According to r2SCAN+D3(BJ), TiSiO4 in P-6m2 (remark: doubtful) has a hole mass (harmonic mean over directions) of 1.694 m_e.
According to HSE03, orthorhombic Ga₃InPAs₃ in Pmm2 has a calculated band gap of 0.85 eV.
At the r²SCAN level, a free-standing 2D crystal of Bi₂SeTe₂ (-1% uniaxial strain in its plane, at right angles to a shortest lattice vector) (remark: doubtful: the k-points may have missed a band edge, or a crossing of bands) shows a hole mass (harmonic mean over directions) of 0.563 m_e.
At the CHGNet 0.3.0+D3(BJ) (machine-learned potential) level, tetragonal HgCdS₂ in P4̄m2 shows a volume of 25.6 Å³/atom.
According to MACE-MPA-0 (machine-learned potential), tetragonal Al₄NiPtRu₂ in P4/mmm has a lowest optical phonon at the zone centre (negative if imaginary) of 77.13 cm⁻¹.
At the PET-OMAD-S (machine-learned potential) level, rhombohedral Al₃In₂N₅ in R3̄m (+1.2% biaxial strain in the (0001) plane) shows an energy relative to the unstrained cell of 4.905 meV/atom and a mean in-plane stress, positive in tension of 6.473 GPa.
At the GGA-PBE level, tetragonal VInZn₂As₄ in I4̄ shows a density of 5.070 g/cm³, a mean distance to the nearest neighbour of 2.446 Å, a lattice constant a of 5.842 Å, a lattice constant c of 11.44 Å and a mean distance from the Zn site to its 4 nearest neighbours of 2.507 Å.
According to HSE06@PBE, HgCd3S2Se2 in P3m1 (+1% biaxial strain in the (0001) plane) has a calculated band gap of 1.12 eV.